Calculated properties

clean C54-TiSi2(001), Ti atom (in Cl3Ti; bonded to 3 Cl, and to 2 Si and 2 Ti of the surface) of reacted TiCl4 (split into Cl3Ti (on Si and Ti) and Cl (on Ti)), surface coverage 0.64 nm⁻² | PBEsol ΔSCF on r²SCAN+rVV10 geometries (remark: not checked against measurements; the thin slab distorts; the surface is metastable, as it has a lower form; other products may be lower; less sure for a transition metal in a compound) | shift in Ti 2p3/2 core ionisation energy (binding energy plus adsorbate-free surface work function) relative to titanium attached to 4 Cl in TiCl4 gas: -6.34 eV
bare, unpassivated (100) TiN, surface Ti atom (bonded to 5 N, and to Cl of the adsorbate; level with the adsorbate-free surface's top heavy atom; one of 4 alike) beside intact adsorbed MoCl5, surface coverage 0.86 nm⁻² | RPBE ΔSCF on r²SCAN+rVV10 geometries (remark: its lab check passed, but had no case like this; may be in another magnetic state; may include a change of magnetic state) | Ti 2p3/2 BE shift from the substrate signal: -0.05 eV
bare anatase TiO2(101), surface Ti atom (bonded to 5 O, and to Cl of the adsorbate; 0.4 Å below the adsorbate-free surface's top heavy atom) beside reacted SiMe3Cl (split into C3H9Si (on O) and Cl (on Ti)), coverage 0.86 per nm² | PBEsol ΔSCF on r²SCAN+rVV10 geometries (remark: its lab check passed, but had no case like this; other products may be lower; less sure for a transition metal in a compound) | Ti 2p3/2 BE shift from the substrate signal: -0.06 eV
adsorbate-free Rh(111), Ti atom (bonded to 4 F, and to Rh of the surface) of intact adsorbed TiF4, surface coverage 1.01 nm⁻² | PBEsol ΔSCF on r²SCAN+rVV10 geometries (remark: not checked against measurements; less sure for a transition metal in a compound) | shift in Ti 2p3/2 core ionisation energy (binding energy plus adsorbate-free surface work function) relative to titanium attached to 4 F in TiF4 gas: -5.80 eV